- Hf₄CN₃ (space group Cmmm), constrained to the Ti₄CN₃ lattice: r2SCAN electron-phonon coupling parameter 0.446, electron mean free path λ (300 K) 12.51 nm
- InCa₃O (space group Pm-3m), under an applied pressure of 4 GPa: r2SCAN electron-phonon coupling parameter 0.415, electron mean free path λ (300 K) 5.212 nm
- Pd2GeSb (space group Pmc21), on the lattice of Rh2GeSb: r2SCAN electron-phonon coupling parameter 0.589, electron mean free path λ (300 K) 5.376 nm
- Al₂MgBaSi (space group Imm2): r2SCAN electron-phonon coupling parameter 0.321, electron mean free path λ (300 K) 8.981 nm
- Ru₂ZrSc (space group Fm-3m): r2SCAN electron-phonon coupling parameter 0.138, electron mean free path λ (300 K) 27.98 nm
- V5Ru (space group Cmmm): r2SCAN electron-phonon coupling parameter 0.576, electron mean free path λ (300 K) 4.785 nm
- CoCuAl2 (space group Pmc21): r2SCAN electron-phonon coupling parameter 0.348, electron mean free path λ (300 K) 8.761 nm
- AuCuY₂ (space group Fm-3m): PBEsol electron-phonon coupling parameter 0.446, electron mean free path λ (300 K) 5.511 nm
- InCa₃N (space group Pm-3m): r2SCAN (remark: doubtful: two programs disagree under PBEsol) electron-phonon coupling parameter 0.287
- Cu₄RhTi (space group F-43m): r2SCAN electron-phonon coupling parameter 0.327, electron mean free path λ (300 K) 4.218 nm
- Lu₃MgO (space group Pmmm), constrained to the MgSc₃O lattice: r2SCAN electron-phonon coupling parameter 0.444, electron mean free path λ (300 K) 4.955 nm
- MoW₂Nb₂Ta (space group Amm2): r2SCAN electron-phonon coupling parameter 0.345, electron mean free path λ (300 K) 11.71 nm
- GaZn₂AgSr (space group Imm2), constrained to the SrMgZn₂Ga lattice: r2SCAN electron-phonon coupling parameter 0.729, electron mean free path λ (300 K) 4.798 nm
- CuAuMg₂ (space group Fm-3m): r2SCAN electron-phonon coupling parameter 0.327, electron mean free path λ (300 K) 18.42 nm
- Cu₄NiPd (space group P4/mmm): PBEsol (remark: doubtful) electron-phonon coupling parameter 0.127
- Ti4Mo (space group C2/m): PBEsol (remark: doubtful) electron-phonon coupling parameter 1.016, electron mean free path λ (300 K) 1.383 nm
- Ta2TiN3 (space group Cm): r2SCAN electron-phonon coupling parameter 0.435, electron mean free path λ (300 K) 3.650 nm
- SnAg₃ (space group Pmm2): PBEsol electron-phonon coupling parameter 0.357, electron mean free path λ (300 K) 14.50 nm
- InRu₃Sc₂ (space group Cmmm): r2SCAN electron-phonon coupling parameter 0.406, electron mean free path λ (300 K) 6.034 nm
- ordered Zr₀.₅Hf₀.₅N (space group Pmma): r2SCAN electron-phonon coupling parameter 0.428, electron mean free path λ (300 K) 8.109 nm
- WRu3 (space group Pm-3m): r2SCAN electron-phonon coupling parameter 0.682, electron mean free path λ (300 K) 6.792 nm
- NiAl2 (space group P21/m): r2SCAN electron-phonon coupling parameter 0.429, electron mean free path λ (300 K) 7.534 nm
- Ir₂NbTi₃ (space group Cmmm): r2SCAN electron-phonon coupling parameter 0.368, electron mean free path λ (300 K) 11.07 nm
- Al₅Co₂Ru₃ (space group P2/m): r2SCAN electron-phonon coupling parameter 0.267, electron mean free path λ (300 K) 11.97 nm
- Rh₅V₃ (space group Amm2): PBEsol electron-phonon coupling parameter 0.607, electron mean free path λ (300 K) 2.987 nm
- L12 Al₃Mg, constrained to the MgGa₃ lattice: r2SCAN electron-phonon coupling parameter 0.435, electron mean free path λ (300 K) 17.15 nm
- Mo₂TaZr (space group Fm-3m): PBEsol electron-phonon coupling parameter 0.670, electron mean free path λ (300 K) 5.333 nm
- LaYAl2 (space group Amm2), on the lattice of LaYGa2: PBEsol electron-phonon coupling parameter 0.544, electron mean free path λ (300 K) 2.700 nm
- ZnAu₇ (space group Fm-3m): r2SCAN electron-phonon coupling parameter 0.613, electron mean free path λ (300 K) 7.944 nm
- SnZnMg₆ (space group Amm2): r2SCAN electron-phonon coupling parameter 0.491, electron mean free path λ (300 K) 8.480 nm
- Zr₃HfCN₃ (space group Pmm2): r2SCAN electron-phonon coupling parameter 0.635, electron mean free path λ (300 K) 6.185 nm
- Al₂Cu (space group P2₁/m): PBEsol electron-phonon coupling parameter 0.337, electron mean free path λ (300 K) 15.16 nm